Simulation summary

The band of the O-H stretch of hydrogen-bonded OH bonded to Si (the lower in wavenumber of 2 such; one mode per cell) at the reacting site after the step O-H* + SiH3(NiPr2) → O-SiH3* + HNiPr2 on OH-terminated amorphous SiO$_2$ (4.1 OH nm⁻²) (supercell cross-section 1.5 nm²) was studied in r2SCAN+rVV10 (remark: such values missed their lab check in r2SCAN+rVV10; one small patch, and a learned potential made the glass; the product may have lower forms), where its harmonic vibrational wavenumber ν̃ equals 3435 cm^-1 and its harmonic wavenumber after deuteration (H → D) equals 2504 cm^-1.

Sn on In's site in free-standing monolayer InSe was studied in dielectric-dependent range-separated hybrid r2SCAN, where its stable charge state at midgap Fermi level equals 1 e, its upper end of the range of stable charges equals 1 e and its smallest stable q (signed) equals -1 e.

Zn and Mo co-doped wurtzite AlN (6.25% and 2.08% of cation sites, respectively) (zero stress, one Al$_{44}$Zn$_3$MoN$_{48}$ SQS supercell, coherent switching path through the planar layered-hexagonal structure) was studied in DFT (r2SCAN) (remark: not checked against measurements), where its activation barrier for ferroelectric switching equals 217.2 meV per formula unit, its energy of the switched state relative to the initial state, with the dopant sites unchanged equals -5.6 meV per formula unit and its P$_s$ along c (ΔP/2) equals 133.1 μC/cm².

One Ar atom in borosilicate glass with four B to 15 Si (modelled as Si30B8O72) was studied in transition-state theory on rev-vdW-DF2 on r2SCAN+rVV10 geometries (remark: not checked against measurements; the glass is a bond-switching model; may hold only below about 10^5 Pa; uncertain by an order of magnitude or more; a real film may be far more permeable), where its common logarithm of the infinite-dilution permeability in mol m⁻¹ s⁻¹ Pa⁻¹ at T = 25 °C (median of 5 supercells) equals -31.8.

Within PBE0-D3(BJ)//ωB97X-D3(BJ), HfO(OH)$_2$ → Hf(OH)$_2$ + O (gas phase) (remark: not checked against measurements) is found to have a bond dissociation energy (BDE) at 0 K of 6.90 eV.

Within transition-state theory on ωB97M(2)//ωB97M-V, the gas-phase reaction RhCl(PF3)2 + H2 → RhH(PF3)2 + HCl (remark: not checked against measurements; the saddle lies below the separated products; oxidative addition wasn't searched) is found to have a lg(k′/s⁻¹) at 200 °C and 100 Pa coreactant partial pressure, pseudo-first-order of -1.7, a lg(k′/s⁻¹) at 300 °C and 100 Pa coreactant partial pressure, pseudo-first-order of 0.1 and a lg(k′/s⁻¹) at 400 °C and 100 Pa coreactant partial pressure, pseudo-first-order of 1.3.

The reaction O-H* + MoCl5 → O-MoCl4* + HCl at a full inhibitor layer of ethanol (bound by EtOH + OH* → C2H5O* + H2O; 5.4 per nm²) on amorphous Al2O3 with 7.2 OH per nm² (1.11 nm² cell, gas at 10 Pa) was studied in transition-state theory on HSE06-D3(BJ)//r2SCAN+rVV10 (remark: not checked against measurements; from a constrained structure, not a true saddle; one patch of a glass that a learned potential made; the slab has a lower form; with estimated vibrations), where its log10 of the net turnover frequency in s⁻¹ at 250 °C, neglecting competing reactions equals -13.2, its log10 of the net turnover frequency in s⁻¹ at 400 °C, neglecting competing reactions equals -10.8 and its log10 of the net turnover frequency in s⁻¹ at 550 °C, neglecting competing reactions equals -9.2.

The etch step *Ga + *AsH + HF(g) + HF(g) → *Ga-F + *AsH-H + HF(g) (HF splitting its H-F bond over Ga and AsH, with a second HF as the proton's relay) on GaAs(110), with one OH on each top Ga and one H on each top As (1.35 nm² cell) was studied in RPBE//r2SCAN+rVV10 (remark: not checked against measurements; the surface is metastable, as it has a lower form), where its combined adsorption energy of the two reactant molecules before reaction (negative = exothermic) equals -1.05 eV, its reaction energy from the separated reactants to the separated products equals 1.05 eV and its ΔE from separated reactants to adsorbed products, prior to desorption equals 0.92 eV.

Within PBEsol ΔSCF on r2SCAN+rVV10 geometries, an N atom (bonded to 2 H and N, and to Ru of the surface) of intact adsorbed N2H4 on Ru(0001) with 1 ML of H in fcc sites (at a coverage of 0.99/nm²) is found to have a N 1s BE (vs. E$_F$, one-point calibration to experiment) of 400.40 eV.

gas-phase abstraction from CrO$_2$Cl$_2$ by atomic hydrogen to form CrO$_2$Cl and HCl was studied in PW6B95-D3(BJ)//ωB97X-D3(BJ) (remark: the same calculation in ωB97M-V missed its lab check on activation energies), where its enthalpic barrier at 298 K from infinitely separated reactants along the doublet reaction path equals 8.6 kJ/mol.

Within transition-state theory on HSE06-D3(BJ)//r2SCAN+rVV10, the reaction O-H* + Mo(C6H6)2 → O-Mo(C6H6)(C6H6·H)* on a-HfO$_2$ with a surface OH coverage of 6.7 per nm² (A = 1.19 nm², P = 10 Pa) (remark: r2SCAN+rVV10 missed its lab check on sticking probabilities; a lower path may exist; one patch of a glass that a learned potential made; with estimated vibrations) is found to have a log10 k$_{fwd}$ (k$_{fwd}$ in s⁻¹, adsorbed reactant) at 250 °C of -5.8.

Within DFT (r2SCAN), an In atom (bonded to 5 O; 3.82 Å from the defect) (the higher in coupling of 2 such) at interstitial H (charge -1; as H on metal; nearest metals Zn at 1.7 Å, Zn at 1.7 Å, In at 2.7 Å, In at 3.2 Å and Zn at 3.4 Å) in amorphous indium gallium zinc oxide with an atomic ratio of In:Ga:Zn = 2:1:2 (remark: such values missed their lab check, which had only other elements; a learned potential made the glass; usually not the lowest form at this charge) is found to have a C_Q(¹¹⁵In) of 153 MHz and a quadrupole asymmetry parameter η of 0.30.

LiNbO$_3$ [R3c, #161] (LiNbO$_3$ structure, sheared on the (0001) plane in the [-1100] direction, all other stresses zero) was studied in RPBE (remark: not checked against measurements; the structure may change to another form before the highest stress), where its engineering shear strain γ$_m$ corresponding to the stress maximum equals 21 %.

The C$_{Be}$ defect in wurtzite BeO [P6$_3$mc, #186] (charge state +2) was studied in DFT (r2SCAN), where its off-center displacement of C equals 0.00 angstrom.

TaCl$_4$ on N-terminated ε-TaN(10-11) was studied in RPBE//rev-vdW-DF2 (remark: the same calculation in rev-vdW-DF2 missed its lab check on binding energies), where its harmonic Gibbs free energy of adsorption at 10 Pa and 200 °C equals -1.78 eV, its harmonic Gibbs free energy of adsorption at 10 Pa and 300 °C equals -1.48 eV and its harmonic Gibbs free energy of adsorption at 10 Pa and 400 °C equals -1.19 eV.

a single K atom adsorbed on a suspended 2H-MoS$_2$ monolayer was studied in rev-vdW-DF2 (remark: depends on the cell's size; not checked against measurements), where its E$_f$(q = 0), μ_K = μ(bcc K) equals -0.90 eV.

Within HSE06 (partly with r2SCAN force constants) + T-matrix and Boltzmann transport, Ti on Mg's site in MgO [Fm-3m] (charge +2, no free-carrier scattering, 1e20 defects/cm³) (remark: the same calculation in r2SCAN missed its lab check on dopants that give free carriers; the defect's scattering is probably a little low) is found to have a κ$_L$ at 200 K of 68.7 W m-1 K-1, a κ$_L$ at 400 K of 33.6 W m-1 K-1 and a κ$_L$ at 600 K of 21.9 W m-1 K-1.

A Zn atom (bonded to 4 O at 1.90 to 2.04 Å) in amorphous indium gallium zinc oxide with an atomic ratio of In:Ga:Zn = 3:1:1 (defect-free quenched configuration #1) was studied in DFT (r2SCAN) (remark: such values missed their lab check; a learned potential made the glass), where its ⁶⁷Zn C_Q equals 28.1 MHz and its quadrupole asymmetry parameter η equals 0.72.

Within rev-vdW-DF2, CH$_2$CHCH(CH$_2$)O* + O* -> CH$_2$CH(O)CHCH* + OH* on Ir (111) (remark: this method missed its lab check) is found to have an activation barrier with respect to the separately adsorbed reactants of 1.39 eV.

The Ta$_{i}$ defect in ZnInGaO$_4$ [R3m, #160] (optimal growth conditions for doping, Ta at -3.48 eV on a chemical-potential scale where the pure element is 0) was studied in r2SCAN with HSE06 band edges (remark: a lower state may be missing; an unsure finite-size correction; not checked against measurements), where its charge-state +3 formation energy (E$_F$ at the VB maximum) equals -2.32 eV.

Within BEEF-vdW on rescaled rev-vdW-DF2 geometries, substitutional Ge on one Si site 2.5 Å below the Si-terminated (112) surface of tetragonal MoSi$_2$ (remark: the same calculation in rev-vdW-DF2 missed its lab check on pure metals) is found to have a Ge-for-Si substitution energy vs. solid germanium and silicon of 0.82 eV and an energy change on moving the impurity to this site from an equivalent site 4.4 Å below the surface of 0.13 eV.

Within rev-vdW-DF2 on r2SCAN+rVV10 geometries, isolated W atom on defective free-standing ML GaSe (one V_Se, upper face) (remark: not checked against measurements; assumes that the spin changes freely; leaving the opening costs more) is found to have a penetration barrier through the sheet from the most stable site of 5.03 eV.

Within RPBE, O diffusion along the coherent interface of Rh(111) with Ru(0001) (1:1 coincidence cell, rotation angle 0°, Ru strained by -0.6% and -0.6%) (remark: the same calculation in r2SCAN missed its lab check; an idealized interface) is found to have an energy difference between substitutional O and the most stable state of O there of 0.00 eV and an energy of the O interstitial relative to the lowest-energy O configuration there of 0.08 eV.

Within scalar-relativistic r2SCAN, an isolated pair of neutral H and Lu atoms (lowest electronic state found, positive if the Lu end is positive) is found to have a dipole at 1.3 Å internuclear separation of 0.70 D, a dipole at 1.4 Å internuclear separation of 0.74 D and a dipole at 1.5 Å internuclear separation of 0.83 D.

SiH(NMe2)3 adsorbed on bare C54-TiSi2(001) (undissociated, 0.64 molecules/nm²) was studied in rev-vdW-DF2 (remark: the thin slab distorts; the surface is metastable, as it has a lower form), where its shortest interfacial H-Ti bond, adsorbate H to substrate Ti equals 2.03 angstrom.

Within dielectric-dependent range-separated hybrid r2SCAN, interstitial iron within the layer of free-standing single-layer 2H-WSe$_2$ (remark: the same atoms are lower as another defect; such values missed their lab check) is found to have an acceptor ionization energy (0/−) of 1.88 eV, a (0/−) level's depth below the conduction band minimum of 0.70 eV and a (0/-1) charge transition level relative to the vacuum level of -3.89 eV.

Within DFT (PBEsol), the fcc Cu(111) / Al3-terminated C15 Al2La(111) junction (stacking from bottom to top, 16:3 coincidence cell, strain ≤ 0.8%, close-packed rows rotated by 30° from one crystal to the next) (remark: the same calculation in r2SCAN missed its lab check; an idealized interface; a lower structure may exist) is found to have a W$_{ad}$ of the Cu/Al$_2$La interface with Cu below of 2.65 J/m2.

Within r2SCAN+rVV10 on r2SCAN geometries, Al_i in a-SiCN:H ([H] = 39 at.%) (q = +3, midgap Fermi level, mean over the most stable site in each supercell) (remark: not checked against measurements; the glass is a bond-switching model; the glass settled further in some cells) is found to have a solution energy with bulk aluminum as the reference state of 4.75 eV and an E$_{sol}$ (ref. free Al atom) of 1.01 eV.

Within B3LYP-D4/C-PCM, Si-C bond breaking by acid hydrolysis (H$_3$O⁺, aqueous) in the SiF$_3$-CH$_3$ cluster model of a low-dielectric-constant organosilicate (no further explicit waters, etchant at 1 mol/L, direct path with no adduct) (remark: this method missed its lab check; with so few waters the separated reactants lie too high, so the etchant seems too reactive) is found to have a Gibbs free energy increase at 25 °C between the two points that define the ωB97M-V barrier of 200.8 kJ/mol.

Within optB88-vdW//rev-vdW-DF2, Ti(N(CH3)2)CpN adsorbed on N/Ti-terminated TiN(100) (remark: the same calculation in rev-vdW-DF2 missed its lab check) is found to have a formation energy taking Ti(s), CH$_4$(g), NH$_3$(g) and H$_2$(g) as the reference states of 3.80 eV.

Within optB88-vdW//rev-vdW-DF2, C2 on the Ni/Si-terminated NiSi(010) surface (b < a < c setting) (remark: the same calculation in rev-vdW-DF2 missed its lab check; the surface itself rearranges) is found to have a formation energy ΔE$_f$ with respect to gaseous CH$_4$ and H$_2$ of 3.59 eV.

The Ga$_{i}$ defect in zinc-blende GaP [F-43m, #216] (minimum-energy configuration at every charge state) was studied in DFT (r2SCAN) (remark: not checked against measurements), where its principal value of the isotropic elastic dipole tensor, P, for q = +2 and E$_F$ = E$_{VBM}$ (positive = expansive) equals 12.3 eV.